{"formula": "NaZnAlS3", "sg": "Pmn2_1", "xc": "r2SCAN, for one domain at 0 K", "magnitude of the longitudinal piezoelectric coefficient d33 along c [pC/N]": 8.7}